We ran rev-vdW-DF2 on HfSSe (space group P3m1) (-3% biaxial strain parallel to (0001)) and found that its energy relative to the unstrained structure is 22.05 meV/atom and its direction-averaged in-plane stress σip (positive for tension) is -5.110 GPa. We ran r²SCAN on LiIrTe2 (space group R-3m) and found that its V/N is 23.3 Å³/atom. We ran HSE on KLaPbF6 (space group P3) and found that its lowest zone-center optical phonon frequency (negative if imaginary) is 33.11 1/cm. We ran SevenNet-0 (machine-learned potential) on SrInGeH (space group P3m1) and found that its second-order elastic constant C44 is 12.68 GPa, its ν (Hill average) is 0.302, its longitudinal acoustic velocity (polycrystalline average) is 2.949 km s⁻¹, its S-wave velocity of the polycrystalline material is 1.571 km s⁻¹ and its elastic-constant Debye temperature TD is 185.5 K.